Calculated properties

1. bare Ru(0001) against SiOCH (modelled by methylated amorphous SiO2 with 2.8 Si-CH3 and 1.4 OH per nm²), initial uptake of bis(ethylcyclopentadienyl)ruthenium after the inhibitor C6H6 (100 Pa; a layer with a one-molecule gap in each cell wherever it stays), p_precursor = 10 Pa: transition-state theory on r2SCAN+rVV10 (no better than guessing on published processes) (remark: this method missed its lab check on sticking probabilities; first steps on ideal surfaces, not a film's selectivity; one patch of a glass that a learned potential made; the slab may have a lower form; this approach missed its lab check on selectivity; uptake on Ru(0001) is rough; uptake on SiOCH may be too high) log10 of the uptake rate on Ru(0001) over that on SiOCH (250 °C) 14.4